Computed values

Q: What does optB88-vdW give for NbTaV2O8 (C2/m)?
A: The V/N is 11.1 A^3/atom.

Task: estimate the GGA-PBE result for PdCoNi2 (F-43m).
Answer: V/N 12.3 A^3/atom